{"compound": "TmS", "space_group": "Fm-3m", "method": "r²SCAN", "interband ε2 (0.5 eV)": 5.8, "interband ε2 (0.75 eV)": 2.5, "interband ε2 (1 eV)": 1.7, "interband ε2 (1.25 eV)": 1.6, "interband ε2 (1.5 eV)": 1.4, "interband ε2 (2 eV)": 1.2}
{"compound": "Au₄In₂Sn", "space_group": "#166", "method": "r²SCAN", "interband ε2 (3 eV)": 5.8, "interband ε2 (5 eV)": 3.7}
{"compound": "Tc₃Ir", "space_group": "#194", "method": "r²SCAN", "interband ε2 (3 eV)": 41, "interband ε2 (5 eV)": 12}
{"compound": "Ir₃In₂Sn₂", "space_group": "#12", "method": "r²SCAN", "interband ε2 (0.5 eV)": 67, "interband ε2 (0.75 eV)": 51, "interband ε2 (1 eV)": 36, "interband ε2 (1.25 eV)": 27, "interband ε2 (1.5 eV)": 20, "interband ε2 (2 eV)": 14}